First-principles data

r²SCAN+rVV10+SOC run on trigonal Cu2 Ir1 Mg3 (P-3m1), neutral antisite Cu on the Mg sublattice (next to 5 Cu and 3 Ir), 48-atom cell, from the pure elements (remark: doubtful: it includes the strain energy of another functional's geometry) finished: formation energy = 0.73 eV
TM run on Ge2Si3 (C2/c), (110) surface, 9.4 Å film, hydrogen-capped (remark: doubtful: it includes the strain energy of another functional's geometry) finished: surface energy relative to the bulk and H2 molecules = 0.299 J/m²
r²SCAN-L run on SrNb6Sn6 (P6/mmm), neutral Sn vacancy (site 1 of 3), 26-atom cell finished: density of states within about 0.4 eV of the Fermi level = 0.758 states/eV per atom
PBEsol run on PbAl2ZrO6 (P-3m1), (10-10) surface, 11.9 Å film finished: electron affinity = 3.12 eV
PBEsol run on tetragonal O1 Sc2 (I41/amd) finished: calculated band gap = 0.00 eV
PBEsol run on orthorhombic Ga1 Nb4 Se2 Te6 (Imm2), neutral antisite Te on the Nb sublattice (next to 3 Nb, 1 Se and 5 Te), 26-atom cell, from the pure elements finished: formation energy = 2.55 eV
HSE03+SOC run on TaW2Mo (Fm-3m), (110) surface, 4.5 Å film finished: density of states within about 0.2 eV of the Fermi level = 0.674 states/eV per atom
TM run on tetragonal N4 Ti4 V1 (I4/m), (0 0 1) face, 8.4 Å film (remark: doubtful: it includes the strain energy of another functional's geometry) finished: surface energy = 1.86 J/m2
r²SCAN+SOC run on tetragonal Ag3 Cu1 (P4/nmm), (0 0 1) face, 15.3 Å film (remark: doubtful: it includes the strain energy of another functional's geometry) finished: surface energy = 1.02 J/m2
HSE06 run on hexagonal Ca1 Cd1 H1 P1 (P63mc), Lu substitutional on Ca, 1 in 8 (remark: doubtful: it includes the strain energy of another functional's geometry) finished: substitution energy = 1.08 eV
HSE06+D3(BJ) run on In4SSe2Te3 (Cm), Ge substituting for In (next to 5 Te), 1 in 12 (remark: doubtful: the cells may differ in a second way, such as a distortion that only some of them made, so their differences needn't come from the stated change) finished: density of states within about 0.4 eV of the Fermi level = 0.208 states/eV per atom
PBEsol run on orthorhombic Ca2 Ge1 Zn3 (Pmc21) finished: bulk modulus = 56 GPa
HSEsol run on cubic Ir1 Rh1 Sn1 Zn1 (F-43m), (1 1 0) face, 4.4 Å film (remark: doubtful: it includes the strain energy of another functional's geometry) finished: surface energy = 1.75 J/m2
PBEsol run on monoclinic La2 Pt1 Sn2 (C2/m), (0 1 0) face, 7.0 Å film finished: surface energy = 1.20 J/m2
r2SCAN run on Pb4S3Se (Cmmm), neutral O interstitial, 32-atom cell finished: largest shift of a host atom = 0.534 Å
r²SCAN+SOC run on monoclinic Pd1 Si3 Ti3 V1 (Pm), neutral vacancy on the Pd sublattice, 32-atom cell finished: density of states within about 0.4 eV of the Fermi level = 0.733 states/eV per atom
HSE12s run on trigonal Co1 Ge1 Pt1 (P3m1), (11-20) face, 6.1 Å film finished: magnetic moment = 0.68 μB/atom
HSE06 run on trigonal Ag3 Au1 Pt2 (P-3m1) finished: calculated band gap = 0.00 eV
PBEsol+DMFT run on rhombohedral C1 Sb1 Ti2 (R-3m) finished: largest lasting moment of a d shell in the paramagnet = 0.150 μB, largest instantaneous moment of a d shell = 1.588 μB, mass enhancement of the quasiparticles = 1.144
HSE06 run on tetragonal Cu1 Ge1 Si1 Ti1 (P4/nmm), (1 0 0) face, 7.2 Å film finished: calculated band gap = 0.00 eV
PBEsol run on Cu2Sb-type MnAlGe, (1 0 0) face, 9.6 Å film finished: density of states within about 0.2 eV of the Fermi level = 0.565 states/eV per atom, spin polarisation near the Fermi level = -13.86 %, largest spin moment on one atom = 2.524 μB
TM run on monoclinic Mo1 Nb1 S3 Se1 (Cm), 2D slab, 1 layer (remark: doubtful: it includes the strain energy of another functional's geometry) finished: formation energy = -0.97 eV/atom
SevenNet-0 (machine-learned potential) run on trigonal La1 P2 Rh2 (P3221), neutral antisite Rh on the P sublattice, 30-atom cell, from the pure elements finished: formation energy = 2.33 eV
SevenNet-0 (machine-learned potential) run on monoclinic Cu1 F12 Fe1 Na4 Zn2 (Cm) finished: volume = 12.1 Å³/atom
HSE03+SOC run on tetragonal Hg1 S3 Sn2 (I4/mmm), (1 0 0) face, 3.9 Å film finished: calculated smallest direct gap = 2.119 eV
HSE06 run on hexagonal In3 Ir2 Mg3 Pd1 (P-62m), (10-10) face, 13.3 Å film finished: density of states within about 0.2 eV of the Fermi level = 0.342 states/eV per atom
r2SCAN run on tetragonal Nb1 Zn5 Zr4 (P4/mmm), (1 1 0) face, 7.1 Å film finished: density of states within about 0.2 eV of the Fermi level = 0.946 states/eV per atom
r2SCAN run on tetragonal Cu2 La1 Mg6 (P4/mmm), neutral vacancy on the Mg sublattice (site 3 of 3), 72-atom cell finished: largest shift of a host atom = 0.145 Å
r²SCAN+rVV10 run on tetragonal As1 Ba1 Ge1 Pd2 (I4/mmm), neutral vacancy on the Pd sublattice (5-fold site), 30-atom cell, from the pure elements finished: formation energy = 1.60 eV
r2SCAN run on CaWF6 (Fm-3m), (001) surface, 12.6 Å film finished: density of states within about 0.2 eV of the Fermi level = 1.622 states/eV per atom
HSE06+D3 run on monoclinic Pt2 S2 Se4 Sn1 (C2/m), 2D slab, 2 layers finished: calculated band gap = 1.71 eV
HSE06 run on triclinic In3 N2 P1 (P1), neutral N self-interstitial, 24-atom cell (remark: doubtful: the moment doesn't fit the electron count, so bands are partly filled on this k-mesh) finished: calculated gap between filled and empty levels = 0.000 eV, net spin moment of the cell = 1.25 μB, largest spin moment on one atom = 0.312 μB